When the Pd-Pt-Sn compound Pd₅PtSn₂ (space group No. 139) is calculated with optB88-vdW, the electronic DOS in a window of about ±0.4 eV centered on the Fermi energy is 0.418 states/eV per atom and the ΔH_mix relative to Pt₃Sn (Pm3̄m) and Pd₃Sn (Pm3̄m) is -10.41 meV atom⁻¹.